revTPSS run on Cr₄Ru in #87, +1% biaxial strain in the (001) plane finished: density of states within about 0.2 eV of the Fermi level = 1.162 states/eV per atom
PBEsol+D3(BJ) run on Be₆S₅O in #157, +0.8% biaxial strain in the (0001) plane (remark: without LO-TO splitting) finished: top optical phonon = 693 cm-1